hexagonal MnB$_{2}$ (space group P6/mmm, #191), strained +6.75% in shear between [11$\bar{2}$0] and [0001]
functional: WC
remark: not the ground state
net moment: 0.61 μB/atom
measured: unstrained MnB2 (AlB2 type, P6/mmm): saturation moment per atom 0.0833 μB (bulk magnetic measurements)

La2FeAlO6 (space group P4/mmm)
functional: r2SCAN
remark: doubtful
net moment: 0.47 μB/atom

monoclinic MnVO$_{3}$ (space group P2$_{1}$/c, #14)
functional: PBE+U
net moment: 0.00 μB/atom

MoTiSe$_{4}$, two-dimensional crystal, using the HfTiSe$_{4}$ cell parameters
functional: PBEsol
net moment: 0.09 μB/atom

monoclinic Sr2RuSnO6 (space group No. 12), +2% equibiaxial strain in (100)
functional: LDA
net moment: 0.20 μB/atom

beta-Co
functional: PBE
net moment: 1.62 μB/atom
measured: saturation moment per atom 1.7 μB (close-packed cubic)

orthorhombic Nb$_{3}$VO$_{8}$ (space group Cmmm, #65), -2% axial strain in the [010] direction
functional: r2SCAN
remark: not the ground state
net moment: 0.33 μB/atom

tetragonal CoIr (space group P4/nmm, #129), ordered P4/nmm structure with 17% unlike-atom pairs
functional: PBE
net moment: 0.87 μB/atom

orthorhombic SrRuO$_{3}$ (space group Imma, #74)
functional: PBEsol
net moment: 0.35 μB/atom
measured: SrRuO3 (orthorhombic perovskite, Pnma): saturation moment per atom 0.28 μB

TiHf2NbO8 (space group P2), +0.75% uniaxial strain along [010]
functional: vdW-DF-cx
net moment: 0.06 μB/atom

rhombohedral Mn$_{2}$NiAuSb$_{2}$ (space group R3m, #160)
functional: LAK
net moment: 1.50 μB/atom

rhombohedral Mg$_{2}$CuZnO$_{4}$ (space group R3m, #160)
functional: PBE
net moment: 0.12 μB/atom